tetragonal TlCr2 in I4/mmm, No. 139, uniaxial strain ∥ [001]: +1.5% | DFT-PBEsol (remark: without LO-TO splitting) | highest phonon wavenumber at q = 0 (without LO–TO splitting) 339 cm-1